Task: estimate the hybrid DFT (HSE06) result for interstitial O near the interface of amorphous Hf0.5Zr0.5O2 on amorphous SiO2 (4.0 Å into the amorphous Hf0.5Zr0.5O2 from interface 1, bonded to 3 Hf + 1 O at charge +2, bonded to 1 Hf + 1 Si at charge -2) (remark: one site in one model; a metastable level; includes a wider rearrangement of the stack; the defect moves or rebonds away from this site; not converged with the cell's size; its depth differs with its charge; this method missed its lab check).
Answer: defect level (0/-1) above EV of a-Hf₀.₅Zr₀.₅O₂ 2.02 eV, EC − Et (0/-1, a-Hf₀.₅Zr₀.₅O₂) 3.29 eV, defect level (0/-1) above EV of a-SiO₂ 2.78 eV and EC − Et (0/-1, a-SiO₂) 4.69 eV